Cd$_{4}$Te$_{6}$O$_{13}$Cl$_{6}$ (space group P-1, no. 2) by DFT-HSE06 => calculated least direct gap 4.73 eV
olivine-type Mg$_{2}$SnSe$_{4}$ by DFT-HSE06 => calculated least direct gap 2.37 eV, calculated band gap with spin-orbit coupling 2.24 eV
BaTa2O6 (space group P-31m) by DFT-HSE06 => calculated least direct gap 6.12 eV, density 7.01 g/cm³, energy above competing phases -54 meV/atom [expt.: BaTa2O6 (hexagonal, P6/mmm): density = 7.65 g/cm³ (experimental density); BaTa2O6 (tetragonal, P4/mbm): band gap = 3.8 eV]
CaBi2O4 (space group C2/c) by DFT-HSE06 => calculated least direct gap 3.72 eV, calculated band gap with spin-orbit coupling 3.56 eV